DFT results

compound; symmetry; case; functional; result
Cd2 Mg1 Te3; P3̄m1; -; PBEsol; frequency of the lowest Γ-point optical mode (negative values denote imaginary frequencies) 15.50 cm^-1
Cl2 Cu1 K1; I4̄2d; +1.5% equibiaxial strain in (001), other strain components zero; r2SCAN; "frequency of the lowest Γ-point optical mode (negative values denote imaginary frequencies) 41.31 cm^-1; ε∞ (isotropic average) 3.095; isotropically averaged refractive index n(λ → ∞) 1.759"
Br3 Cl1 Rb4; Pm3̄m; uniaxial strain ε = +1.2% along [110]; BEEF-vdW; frequency of the lowest Γ-point optical mode (negative values denote imaginary frequencies) 28.05 cm^-1
Al1 Cu1 Te2; I4̄2d; (001) biaxial strain, ε = -1.6%; PBEsol; frequency of the lowest Γ-point optical mode (negative values denote imaginary frequencies) 56.29 cm^-1
Fr1 K2 O4 Ta1; I4̄2m; -; PBEsol; "frequency of the lowest Γ-point optical mode (negative values denote imaginary frequencies) 47.37 cm^-1; ε∞ (isotropic average) 2.898; isotropically averaged refractive index n(λ → ∞) 1.702; optical birefringence (extraordinary minus ordinary) -0.008"
CoRh3Sn8; P422; -; PBEsol; frequency of the lowest Γ-point optical mode (negative values denote imaginary frequencies) 54.49 cm^-1
Hf3 O8 Ti1; C2/m; -; r2SCAN; "frequency of the lowest Γ-point optical mode (negative values denote imaginary frequencies) 74.09 cm^-1; ε∞ (isotropic average) 4.959; isotropically averaged refractive index n(λ → ∞) 2.227"
Na2Ga2O2SSe; Pm; -2% biaxial strain in the (001) plane; PBEsol; "frequency of the lowest Γ-point optical mode (negative values denote imaginary frequencies) 71.05 cm^-1; ε∞ (isotropic average) 4.077; isotropically averaged refractive index n(λ → ∞) 2.019"
L12 TiPt₃; -; uniaxial strain ε = +1% along [111]; HSE06; frequency of the lowest Γ-point optical mode (negative values denote imaginary frequencies) 95.03 cm^-1
NiAs-type IrSn; P6₃/mmc; under an applied pressure of 6 GPa; r2SCAN; frequency of the lowest Γ-point optical mode (negative values denote imaginary frequencies) 112.4 cm^-1
BiAuOSe; Cmme; on the lattice of YAuOSe; MACE-MPA-0 (machine-learned potential); frequency of the lowest Γ-point optical mode (negative values denote imaginary frequencies) 24.78 cm^-1
Ag1 Cd2 Cl2 F4 Tl1; I4mm; under an applied pressure of 1 GPa; r2SCAN; frequency of the lowest Γ-point optical mode (negative values denote imaginary frequencies) -75.37 cm^-1